Computed values

Compound & Space group & Case & Functional & Surface energy [J/m²] \\
\hline
WGeSi(100) & C2/m & 8.3 Å film & GGA-PBEsol & 2.17 \\